DFT results

When orthorhombic GaCuK2P2 (Pmmn, no. 59) is calculated with HSE06, the calculated smallest direct gap is 0.79 eV.

When orthorhombic SnBiAgS3 (Cmc21, no. 36) is calculated with r²SCAN, the mean atomic volume is 27 Å³ per atom.

We ran a calculation of effective masses (r2SCAN on HSE06's structure, without spin-orbit coupling) on PbTeO4 (C2/c) and found that its m_h* along the lightest direction is 1.28 m_e, its largest principal effective mass of holes is 7.84 m_e, its VB1–VB2 splitting at the VBM is 0.47 eV, its minimum energy separation to the next conduction band for states near the CBM is 1.79 eV and its minimum energy spacing between the highest and second-highest valence bands near the band edge is 0.29 eV.

When NaAlSiTe4 (I222) is calculated with HSE06, the calculated smallest direct gap is 1.20 eV.

When trigonal Pb2SrI6 (P-31m, no. 162) is calculated with an optimally tuned hybrid (PBE-based), the optimally tuned α_SR is 38.8 % and the ⟨r²⟩ − ⟨r⟩² of the Wannier function used for tuning is 3.51 Å².

We ran r2SCAN+rVV10 on orthorhombic Ga2BaBr5Cl (P212121, no. 19) and found that its total magnetic moment per atom is 0.0 μB per atom.

We ran r²SCAN on tetragonal lanthanum fluoride selenide and found that its mass density is 6.36 g/cm^3, its decomposition energy ΔE_d (compound minus competing phases) is 8 meV/atom and its crystal binding energy relative to isolated atoms is 5.78 eV/atom.

We ran r2SCAN+rVV10 on hexagonal BiPdBa (P-6m2, no. 187) and found that its E_form is -0.8 eV/atom.

When α-tellurium dioxide (P41212, no. 92) is calculated with r²SCAN, the largest principal effective mass of holes is 2.44 m_e, the VB1–VB2 splitting at the VBM is 0.50 eV, the minimum energy separation to the next conduction band for states near the CBM is 0.71 eV, the minimum energy spacing between the highest and second-highest valence bands near the band edge is 0.04 eV, the energy separation between the CBM and the opposite-spin conduction band edge is 0.00 eV and the absolute VBM offset between spin channels is 0.00 eV.

When monoclinic RbCsI3 (Cm, no. 8) is calculated with r2SCAN+rVV10, the total magnetic moment per atom is 0.0 μB per atom.

We ran r²SCAN on orthorhombic NiBaO2 (Cmcm, no. 63) and found that its ε_∞ is 5.26.

We ran r²SCAN on Cs2KSbF6 (R3m) and found that its mass density is 4.24 g/cm^3, its decomposition energy ΔE_d (compound minus competing phases) is 58 meV/atom and its crystal binding energy relative to isolated atoms is 3.80 eV/atom.